Calculated properties

Within DD-PBE0, fluorine incorporated in place of oxygen in an amorphous oxide of In, Ga and Zn in the atomic ratio 2:1:1 (O site, first shell in the undefected cell: 2 Zn at 1.91, 1.95 Å + 2 In at 2.18, 2.28 Å) (remark: a learned potential made the glass; not checked against measurements; one site in one model) is found to have an energy of the oxygen vacancy filling reaction with half a molecule of F2 (defect charge 0 unfilled and +1 filled, Fermi level at the conduction band minimum, negative if favoured) of -4.48 eV and an energy of the oxygen vacancy filling reaction with half a molecule of F2 (defect charge +2 unfilled and +1 filled, Fermi level at the conduction band minimum, negative if favoured) of -4.95 eV.

N on O's site in amorphous In-Ga-Zn oxide (In:Ga:Zn = 3:2:1) (at an O site originally bonded to Ga at 1.88 Å, Zn at 1.98 Å, In at 2.36 Å, In at 2.58 Å) was studied in HSE06 (remark: a learned potential made the glass; not checked against measurements, and a related check on crystals missed; one site in one model), where its energy of the oxygen vacancy filling reaction with half a molecule of N2 (defect charge 0 unfilled and -1 filled, Fermi level at the conduction band minimum, negative if favoured) equals -0.72 eV and its energy of the oxygen vacancy filling reaction with half a molecule of N2 (defect charge +2 unfilled and -1 filled, Fermi level at the conduction band minimum, negative if favoured) equals -0.72 eV.

chlorine substituting for oxygen in amorphous indium gallium oxide with In:Ga = 1:2 (on a threefold-coordinated O site with Ga (1.94, 1.97 Å) and In (2.19 Å) neighbors in the pristine host) was studied in HISS (remark: a learned potential made the glass; not checked against measurements; one site in one model), where its energy of the oxygen vacancy filling reaction with half a molecule of Cl2 (defect charge 0 unfilled and +1 filled, Fermi level at the conduction band minimum, negative if favoured) equals -2.26 eV and its energy of the oxygen vacancy filling reaction with half a molecule of Cl2 (defect charge +2 unfilled and +1 filled, Fermi level at the conduction band minimum, negative if favoured) equals -2.40 eV.

chlorine substituting for oxygen in amorphous indium gallium oxide with In:Ga = 1:1 (on O site, pre-defect bond distances 2.02 Å to Ga and 2.09/2.17/2.33 Å to In) was studied in DD-PBE0 (remark: a learned potential made the glass; not checked against measurements; one site in one model), where its energy of the oxygen vacancy filling reaction with half a molecule of Cl2 (defect charge 0 unfilled and +1 filled, Fermi level at the conduction band minimum, negative if favoured) equals -0.40 eV and its energy of the oxygen vacancy filling reaction with half a molecule of Cl2 (defect charge +2 unfilled and +1 filled, Fermi level at the conduction band minimum, negative if favoured) equals -2.66 eV.